Task: estimate the HSE06 ΔSCF on r2SCAN geometries result for a Zn atom (neighbours O at 1.93, 1.98, 2.02 and 2.04 Å; nearest metal Zn at 2.91 Å; 2.23 Å from the defect) at interstitial H (charge +1; as a hydroxyl; nearest metals Zn at 2.2 Å, Zn at 2.5 Å, In at 2.7 Å, In at 2.8 Å and Zn at 2.8 Å) in amorphous In-Zn mixed oxide with a molar In-to-Zn ratio of 1:3 (remark: not checked against measurements; a learned potential made the glass; without the cell's charged background, about 0.2 eV higher per unit of positive charge).
Answer: Zn 2p chemical shift in binding energy, referenced to the average of all Zn sites in the defect-free film 0.33 eV

Q: What does HSE06 ΔSCF on r2SCAN geometries give for a Zn atom (with a share of the trapped electrons; neighbours O at 1.95 and 2.04 Å; H at 1.74 Å; nearest metal In at 2.57 Å; 1.15 Å from the defect) at an O vacancy holding one H (charge -1; as H on metal; the missing O was bonded to 1 In and 2 Zn; nearest metals Zn at 1.2 Å, In at 1.8 Å, Zn at 2.0 Å, Zn at 3.2 Å and Zn at 3.3 Å) in amorphous InGaZnO_x (In/Ga/Zn molar ratio 2/1/3) (remark: not checked against measurements; a learned potential made the glass; it may ionize in a larger cell; metals trap two of the electrons, and in HSE06 such forms are almost never as stable as charge +1; without the cell's charged background, about 0.2 eV higher per unit of positive charge)?
A: The Zn 2p chemical shift in binding energy, referenced to the average of all Zn sites in the defect-free film is 0.11 eV.

Task: estimate the r2SCAN ΔSCF result for a Zn atom (neighbours O at 1.94, 1.97 and 1.98 Å; H at 1.66 Å; nearest metal Zn at 2.86 Å; 1.66 Å from the defect) at an O vacancy holding one H (charge -1; as H on metal; the missing O was bonded to 2 In and 2 Zn; nearest metals Zn at 1.9 Å, In at 2.1 Å, Zn at 2.4 Å, In at 2.5 Å and Zn at 2.9 Å) in amorphous In-Zn oxide (In:Zn = 1:2) (remark: not checked against measurements; a learned potential made the glass; it may ionize in a larger cell; metals trap two of the electrons, and in HSE06 such forms are almost never as stable as charge +1; includes a lasting rearrangement of the glass; without the cell's charged background, about 0.2 eV higher per unit of positive charge).
Answer: Zn 2p chemical shift in binding energy, referenced to the average of all Zn sites in the defect-free film 0.27 eV

Task: estimate the r2SCAN ΔSCF result for a Zn atom (neighbours O at 1.96, 2.00, 2.02 and 2.02 Å; nearest metal Zn at 3.07 Å) in amorphous In-Zn mixed oxide with a molar In-to-Zn ratio of 1:5 (melt-quench model no. 6, without defects) (remark: not checked against measurements; a learned potential made the glass).
Answer: Zn 2p chemical shift in binding energy, referenced to the average of all Zn sites in the defect-free film -0.08 eV